First-principles data

According to r2SCAN on r2SCAN+rVV10 geometries, a surface O atom (bonded to H and Si, and to In of the adsorbate; level with the adsorbate-free surface's top heavy atom) beside the adsorbed product of the step O-InMe2* + O3 → O-InMe(OOOMe)* (earlier: InMe3 binds at O-H and loses Me as CH4) on α-cristobalite SiO2(101) with 4.9 single silanols per nm² (coverage 0.61 per nm²) (remark: the product may have lower forms) has a ground-state partial charge on O from Bader analysis of -1.45 e and a q_Bader(O) with the core hole (hole charge included) of -1.02 e.

According to DFT (r2SCAN), F on O's site next to interstitial H in HfSiO4 in I41/amd (charge 0) has a Bader effective charge of an individual O atom at a distance of 4.8 Å from the defect center of -1.48 e.

According to r2SCAN on r2SCAN+rVV10 geometries, a surface O atom (bonded to Al, and to Si of the adsorbate; 0.1 Å below the adsorbate-free surface's top heavy atom) beside the adsorbed product of the step O-H* + SiMe3(NMe2) → O-SiMe3* + HNMe2 on amorphous Al2O3 with 7.2 OH per nm² (coverage 0.90 per nm²) (remark: one small patch, and a learned potential made the glass; the surface is metastable, as it has a lower form; the product may have lower forms) has a ground-state partial charge on O from Bader analysis of -1.64 e and a q_Bader(O) with the core hole (hole charge included) of -0.90 e.

At the DFT (r2SCAN) level, F at the O position (F_{O}) in ordered Hf0.5Zr0.5O2 in Pc (polar orthorhombic phase, Hf and Zr in alternate (001) planes, charge +1, on the O site with 2 Hf at 2.04 to 2.13 Å and 1 Zr at 2.17 Å, atom: O with 2 Hf at 2.11 to 2.14 Å and 2 Zr at 2.17 to 2.30 Å, 4.2 Å from the defect) shows a ground-state q_Bader(O) of -1.33 e and a Δq_Bader(O) relative to the pristine bulk of 0.01 e.

According to r2SCAN on r2SCAN+rVV10 geometries, a surface O atom (bonded to 2 H; accepting an H bond from O, donating an H bond to O; 0.4 Å above the adsorbate-free surface's top heavy atom) beside reacted H2O2 (split into O (on Si), OH (on Si) and H2O (with OH from the slab, with no bond to the surface)) on Si0.5Ge0.5(100) with Si–OH and Ge–H on every dimer, alternating sides along the dimer row (coverage 0.82 per nm²) (remark: one random arrangement of the alloy; other products may be lower) has a ground-state partial charge on O from Bader analysis of -1.29 e and a q_Bader(O) with the core hole (hole charge included) of -0.92 e.

At the r2SCAN on r2SCAN+rVV10 geometries level, an O atom (in C6MoO6; bonded to C; 5.1 Å above the adsorbate-free surface's top heavy atom) of reacted Mo(CO)6 (turned into C6H2MoNO6 (with NH2 from the slab, on Si)) on amorphous Si3N4 with NH2 and NH surface densities of 4.3 and 4.3 nm⁻², respectively (coverage 0.86 per nm²) (remark: one small patch, and a learned potential made the glass; the surface is metastable, as it has a lower form; other products may be lower) shows a ground-state partial charge on O from Bader analysis of -1.15 e, a q_Bader(O) with the core hole (hole charge included) of -0.68 e and a ΔN_Bader of the adsorbate (core-hole state minus ground state, overestimates charge transfer) of 0.14.

According to DFT (r2SCAN), an O self-interstitial (O_{i}) in β-Ga2O3 in C2/m (charge 0, on the O site with 3 Ga at 1.84 to 1.94 Å) has a Bader effective charge of an individual O atom at a distance of 3.2 Å from the defect center of -1.30 e.

At the DFT (r2SCAN) level, an O atom (bonded to 2 Al at 1.72 to 1.74 Å with an angle of 123°; 4.3 Å into the amorphous Al2O3 from the electrode's outer plane) in a stack of amorphous Al2O3 layer between (001)-oriented TaN electrodes with an additional 4.8 oxygen atoms per square nanometre (remark: one small model of the interface; the stack has a lower, rebuilt form) shows a Bader partial charge q of oxygen (ground state) of -1.68 e and a number of electrons gained by the core-ionized atom in bands within ~1 eV of EF of 0.00.

According to r2SCAN on r2SCAN+rVV10 geometries, a surface O atom (bonded to Hf, and to Hf of the adsorbate; level with the adsorbate-free surface's top heavy atom) beside the adsorbed product of the step O-H* + O-HfBr3* → (O)2HfBr2* + HBr (earlier: HfBr4 binds at O-H and loses Br as HBr) on hydroxylated m-HfO2(-111) with terminal and bridging OH coverages of 2.3 and 2.3 nm⁻² (coverage 0.76 per nm²) (remark: the product may have lower forms) has a ground-state partial charge on O from Bader analysis of -1.19 e and a q_Bader(O) with the core hole (hole charge included) of -0.72 e.

At the r2SCAN on r2SCAN+rVV10 geometries level, a surface O atom (bonded to 3 Mo, and to Ga of the adsorbate; 0.2 Å above the adsorbate-free surface's top heavy atom; one of 2 alike) beside reacted GaEt3 (split into C4H10Ga (on O) and C2H5 (on Mo)) on Mo(110) with one threefold-site O atom per two top-layer Mo atoms (2×1 periodicity) (coverage 0.89 per nm²) (remark: other products may be lower) shows a ground-state partial charge on O from Bader analysis of -1.21 e, a q_Bader(O) with the core hole (hole charge included) of -0.81 e and a spread of the O 1s initial-state shifts across like atoms (highest minus lowest) of 0.14 eV.

At the DFT (r2SCAN) level, the H–vacancy complex (H_{i}–Vac_{Ti}) in rutile TiO2 (charge -3) shows a Bader effective charge of an individual O atom at a distance of 1.5 Å from the defect center of -1.27 e, a mean QTAIM charge q(O) of 3 atoms 2.1 Å from the centre of the defect of -1.03 e, a Bader effective charge of an individual O atom at a distance of 2.3 Å from the defect center of -1.03 e, a Bader effective charge of an individual Ti atom at a distance of 2.6 Å from the defect center of 2.32 e, a Bader effective charge of an individual O atom at a distance of 2.7 Å from the defect center of -1.03 e and a mean QTAIM charge q(O) of 2 atoms 3.1 Å from the centre of the defect of -1.18 e.

According to r2SCAN on r2SCAN+rVV10 geometries, a surface O atom (bonded to Ir, and to C of the adsorbate; 0.8 Å above the adsorbate-free surface's top heavy atom) beside intact adsorbed CF3COOH on Ir(111)-(2×2) with 0.25 ML of O in fcc sites (coverage 0.98 per nm²) (remark: at best metastable, as a reacted form is lower; a bond of the surface opens) has a ground-state partial charge on O from Bader analysis of -1.08 e and a q_Bader(O) with the core hole (hole charge included) of -0.69 e.

According to r2SCAN on r2SCAN+rVV10 geometries, a surface O atom (bonded to 4 Y; 1.8 Å below the surface's top heavy atom; one of 12 alike) of hydroxylated bixbyite Y2O3(111) surface with 3.1 bridging OH groups per nm² has a ground-state partial charge on O from Bader analysis of -1.47 e, a q_Bader(O) with the core hole (hole charge included) of -0.87 e and a spread of the O 1s initial-state shifts across like atoms (highest minus lowest) of 0.41 eV.

According to r2SCAN on r2SCAN+rVV10 geometries, a surface O atom (bonded to Zn, and to Si of the adsorbate; accepting an H bond from O; 0.7 Å above the adsorbate-free surface's top heavy atom) beside reacted SiCl4 (split into Cl3Si (on O) and Cl (on Zn)) on hydroxylated (0001) slab of wurtzite ZnO (bridging OH: 5.6 nm⁻²) (coverage 0.92 per nm²) (remark: the slab has an unscreened polarization field; other products may be lower) has a ground-state partial charge on O from Bader analysis of -1.50 e and a q_Bader(O) with the core hole (hole charge included) of -0.87 e.

According to DFT (r2SCAN), Li at the In position (Li_{In}) in cubic In2O3 (charge -2, on the In site with 6 O at 2.13 to 2.23 Å) has a mean QTAIM charge q(O) of 2 atoms 2.1 Å from the centre of the defect of -1.29 e, a Bader effective charge of an individual O atom at a distance of 2.3 Å from the defect center of -1.29 e, a mean QTAIM charge q(O) of 3 atoms 2.4 Å from the centre of the defect of -1.29 e, a mean QTAIM charge q(In) of 2 atoms 3.3 Å from the centre of the defect of 1.92 e, a mean QTAIM charge q(In) of 4 atoms 3.4 Å from the centre of the defect of 1.92 e and a mean QTAIM charge q(In) of 3 atoms 3.7 Å from the centre of the defect of 1.92 e.

At the r2SCAN on r2SCAN+rVV10 geometries level, an O atom (bonded to H and C; donating an H bond to O) of intact adsorbed hexafluoroacetylacetone (enol) on bare CoSi2(111), ending in a Si-Co-Si trilayer (coverage 0.91 per nm²) shows a ground-state partial charge on O from Bader analysis of -1.20 e, a q_Bader(O) with the core hole (hole charge included) of -0.76 e and a ΔN_Bader of the adsorbate (core-hole state minus ground state, overestimates charge transfer) of 0.54.

At the r2SCAN on r2SCAN+rVV10 geometries level, an O atom (in ClMoO2; bonded to Mo; one of 2 alike) of the adsorbed product of the step Si-H* + MoO2Cl2 → Si-MoO2Cl* + HCl on H-capped Si(111) with H bonded 1:1 to the top-layer Si atoms (coverage 0.87 per nm²) (remark: the product may have lower forms; less sure, as electrons probably drifted into a level that the hole pulls down) shows a q_Bader(O) with the core hole (hole charge included) of -0.55 e and a ΔN_Bader of the adsorbate (core-hole state minus ground state, overestimates charge transfer) of 0.64.

At the DFT (r2SCAN) level, Rh on Zr's site in monoclinic ZrO2 in P21/c (charge -1, atom: O with 3 Zr at 2.07 to 2.13 Å, 2.9 Å from the defect) shows a ground-state q_Bader(O) of -1.30 e and a Δq_Bader(O) relative to the pristine bulk of 0.06 e.

According to DFT (r2SCAN), an O atom (bonded to 4 Ti at 2.00 to 2.31 Å; 0.3 Å from the defect's centre; 0.3 Å into the electrode from the electrode's outer plane) at an N vacancy (in the electrode's outer plane) in a stack of m-phase HfO2(010) film between TiN(001) contacts with 7.5 added oxygen atoms per square nanometer (remark: one small model of the interface; includes a wider rearrangement of the stack; atoms move off their sites) has a Bader partial charge q of oxygen (ground state) of -1.32 e.

At the r2SCAN on r2SCAN+rVV10 geometries level, an O atom (bonded to C and Hf; one of 4 alike) of gaseous tetraethoxohafnium (Hf(OEt)4) (isolated molecule) shows a ground-state partial charge on O from Bader analysis of -1.25 e, a q_Bader(O) with the core hole (hole charge included) of -0.70 e and a spread of the O 1s initial-state shifts across like atoms (highest minus lowest) of 0.18 eV.

At the r2SCAN on r2SCAN+rVV10 geometries level, an O atom (bonded to C, and to Mg of the surface; accepting an H bond from O) of intact adsorbed acetylacetone (enol) on bare MgO(100) (coverage 0.71 per nm²) (remark: at best metastable, as a reacted form is lower; less sure, as electrons probably drifted into a level that the hole pulls down) shows a q_Bader(O) with the core hole (hole charge included) of -0.74 e and a ΔN_Bader of the adsorbate (core-hole state minus ground state, overestimates charge transfer) of 0.15.

According to DFT (r2SCAN), an O atom (bonded to 1 Ti at 2.07 Å and 3 Zr at 2.11 to 2.16 Å; 2.0 Å into the amorphous ZrO2 from the electrode's outer plane) in a stack of amorphous ZrO2 film with TiN(001) top and bottom electrodes (remark: one small model of the interface; the stack has a lower, rebuilt form) has a Bader partial charge q of oxygen (ground state) of -1.36 e and a number of electrons gained by the core-ionized atom in bands within ~1 eV of EF of -0.01.

At the r2SCAN on r2SCAN+rVV10 geometries level, an O atom (bonded to H and C, and to Ta of the surface) of intact adsorbed iPrOH on clean cubic TaN(100) in a distorted geometry (coverage 0.65 per nm²) (remark: the thin slab distorts; the surface is metastable, as it has a lower form) shows a ground-state partial charge on O from Bader analysis of -1.25 e, a q_Bader(O) with the core hole (hole charge included) of -0.81 e and a ΔN_Bader of the adsorbate (core-hole state minus ground state, overestimates charge transfer) of 0.42.

According to r2SCAN on r2SCAN+rVV10 geometries, an O atom (bonded to N) of gaseous nitrosyl fluoride (FNO) (isolated molecule) has a ground-state partial charge on O from Bader analysis of -0.53 e and a q_Bader(O) with the core hole (hole charge included) of -0.31 e.